Simulation summary

- fcc palladium hydride: optB88-vdW heat of formation 0.0 eV/atom